{"compound": "rhombohedral Nb₃W₂Mo₂", "space_group": "R-3m", "method": "PBEsol", "K_0 [GPa]": 252}